Simulation summary

Formula, Space group, System, Method, Remark, Ratio to the clean film's ballistic conductance (along the same crystal direction)
AlNi, "Pm-3m, cubic", "freestanding 0.72 nm (100) film, 5 atomic layers thick, Al-terminated top and bottom, top side covered with 6.1 ordered O adatoms per nm², current in the [010] direction at 300 K", RPBE on rescaled r2SCAN geometries, not checked against measurements; for the clean film: a slightly lower magnetic state may exist, 0.643
AsNb, "I41md, tetragonal", "freestanding 1.77 nm (001) film, asymmetric slab of 12 atomic layers, ordered F adlayer (8.3 atoms/nm²) on the Nb-terminated top surface, 300 K, transport along the lower-conductivity in-plane <100> direction", r2SCAN, "not checked against measurements; for the clean film: magnetic here, unlike the bulk, perhaps spuriously", 0.783
Rh, "Fm-3m, cubic", "freestanding 1.1 nm (111) film, 5-atomic-layer slab, ordered Cl adsorption on the top side at a coverage of 8 × 10¹⁴ atoms/cm², conduction along [10-1] at 300 K", RPBE on rescaled r2SCAN geometries, not checked against measurements; the adsorbed atoms are so close that they probably repel and overlap; for the clean film: functionals differ widely on its moments, 0.820
CoSi, "P213, cubic", "freestanding 0.66 nm (100) film, thickness: 12 atomic layers, both terminations: Co/Si, cut 0.87 Å above the next Co/Si layer, top-face adsorbate: H (ordered, 5.2 atoms/nm²), T: 300 K, current: in-plane <100> axis of higher conductance", r2SCAN, "not checked against measurements; magnetic here, unlike the bulk, perhaps spuriously; for the clean film: functionals differ widely on its moments", 0.682
MoSi2, "I4/mmm, tetragonal", "freestanding 0.78 nm (001) film, atomic layers: 6, termination: Si on Mo (both surfaces), as-cut outer layer spacing: 1.29 Å, adsorbate: O (ordered, top surface), coverage: 9.7 atoms/nm², temperature: 300 K, current direction: [110]", r2SCAN, not checked against measurements; partly reconstructed from the ideal cut; for the clean film: very sensitive to the Fermi level, 0.849
Mo, "Im-3m, cubic", "freestanding 1.1 nm (100) film, 7-atomic-layer slab, ordered Cl adsorption on the top side at a coverage of 10.1 × 10¹⁴ atoms/cm², conduction along [011] at 300 K", RPBE on rescaled r2SCAN geometries, not checked against measurements; the adsorbed atoms are so close that they probably repel and overlap; for the clean film: functionals differ widely on its moments, 0.791
NTa, "P-6m2, hexagonal", "freestanding 0.72 nm (0001) film, 5 atomic layers thick, Ta-terminated top and bottom, top side covered with 6.7 ordered N adatoms per nm², current in the [1-100] direction at 300 K", r2SCAN, "not checked against measurements; for the clean film: magnetic here, unlike the bulk, perhaps spuriously; for the clean film: functionals differ widely on its moments; for the clean film: not relaxed again in its lowest spin state; for the clean film: another spin state competes", 1.09
Si2Ti, "Fddd, orthorhombic", "freestanding 1.07 nm (001) film, a < b < c setting, 5 atomic layers thick, ordered N adlayer on the top surface at 5.1 atoms/nm², T = 300 K, transport along [1-10]", RPBE on rescaled r2SCAN geometries, not checked against measurements; for the clean film: functionals differ widely on its moments, 1.01
Ir, "Fm-3m, cubic", "freestanding 1.11 nm (111) film, 5-atomic-layer slab, ordered H adsorption on the top side at a coverage of 7.8 × 10¹⁴ atoms/cm², conduction along [1-21] at 300 K", r2SCAN, not checked against measurements; for the clean film: its moments are unsure, 0.836
MoP, P-6m2, "free-standing 0.8 nm thick (0001) film, 5 atomic layers, both faces Mo-terminated, with 5.5 N atoms/nm² adsorbed in an ordered layer on the top face, 300 K, current along [1-100]", PBEsol + non-self-consistent spin-orbit coupling on rescaled r2SCAN geometries, not checked against measurements; for the clean film: functionals differ widely on its moments, 0.475
NiSi, "Pnma, orthorhombic", "freestanding 0.84 nm (001) film, atomic layers: 12, termination: Si on Ni (both surfaces), as-cut outer layer spacing: 0.59 Å, adsorbate: H (ordered, top surface), coverage: 5.9 atoms/nm², temperature: 300 K, current direction: [010]", RPBE on rescaled r2SCAN geometries, not checked against measurements; for the clean film: a slightly lower magnetic state may exist, 0.850
RuAl, Pm-3m, "free-standing 1.9 nm thick (110) film, 9 atomic layers, with 7.9 N atoms/nm² adsorbed in an ordered layer on the top face, 300 K, current along [001]", RPBE on rescaled r2SCAN geometries, not checked against measurements; for the clean film: functionals differ widely on its moments, 0.871